Computed values

- SnZrTe4 (No. 164): r2SCAN+D3(BJ) mean density of states in a window of roughly ±0.2 eV centred on EF 0.243 states/eV per atom
- cubic FeLaO3 (No. 221), at 2 GPa: DFT-PBE mean density of states in a window of roughly ±0.2 eV centred on EF 0.493 states/eV per atom, spin polarization near EF -59.51 %, largest local magnetic moment (spin contribution) 2.586 Bohr magnetons [lab value: FeLaO3 (Pnma) at ambient pressure: ordered moment 4.6 μB (for Fe)]
- CdHgSbF (P-6m2): revTPSS mean density of states in a window of roughly ±0.2 eV centred on EF 0.176 states/eV per atom, average Fermi velocity 6.119 10⁵ m/s
- MoNbN2 (No. 164), +1.6% biaxial strain in the (0001) plane: DFT-PBE mean density of states in a window of roughly ±0.2 eV centred on EF 0.421 states/eV per atom, average Fermi velocity 5.574 10⁵ m/s, energy relative to the unstrained structure 10.27 meV/atom, average in-plane stress (tensile positive) 9.708 GPa
- Au2Be (No. 139): DFT-PBEsol mean density of states in a window of roughly ±0.2 eV centred on EF 0.238 states/eV per atom, average Fermi velocity 11.28 10⁵ m/s, melting point 828.7 K
- rock salt BiSe: DFT-PBE mean density of states in a window of roughly ±0.2 eV centred on EF 0.750 states/eV per atom, average Fermi velocity 9.395 10⁵ m/s, elastic modulus C11 107.0 GPa, elastic modulus C12 29.80 GPa, elastic modulus C44 -9.70 GPa
- Al6Co2Ni (No. 123), at 4 GPa: DFT-r2SCAN mean density of states in a window of roughly ±0.2 eV centred on EF 0.435 states/eV per atom
- LiBSeTe (Pmm2): LAK mean density of states in a window of roughly ±0.2 eV centred on EF 0.087 states/eV per atom
- ordered Ta0.5Nb0.5VN2 (No. 25), +1% biaxial strain in the (001) plane: DFT-r2SCAN (remark: doubtful) mean density of states in a window of roughly ±0.2 eV centred on EF 0.083 states/eV per atom
- ordered Hf0.5Zr0.5SeTe, nanosheet, +2% uniaxial strain along a shortest lattice vector: WC mean density of states in a window of roughly ±0.2 eV centred on EF 0.151 states/eV per atom
- VFeS2Se2 (No. 187): PBE+D3(BJ) mean density of states in a window of roughly ±0.2 eV centred on EF 0.508 states/eV per atom, spin polarization near EF -34.37 %, largest local magnetic moment (spin contribution) 1.357 Bohr magnetons
- NiCo5W2Ti2 (No. 123): DFT-PBEsol mean density of states in a window of roughly ±0.2 eV centred on EF 1.044 states/eV per atom, spin polarization near EF 3.65 %, largest local magnetic moment (spin contribution) 1.326 Bohr magnetons